At the r2SCAN meta-GGA level, the (100) surface of MgGaN in P4/nmm (ending in MgGaN over MgGaN) shows a surface energy of 1.41 J/m2.